Computed values

r2SCAN+rVV10 run on Cu3PSe4 (P-43m) finished: E_form = -0.2 eV per atom
r²SCAN run on PbFCl-type lanthanum fluoride sulfide finished: E_form = -3.5 eV per atom
HSEsol run on In23NbSb8S48 (Pm) finished: E_form = -0.6 eV per atom
r²SCAN run on Nd3CuSiS7 (P6_3) finished: E_form = -1.8 eV per atom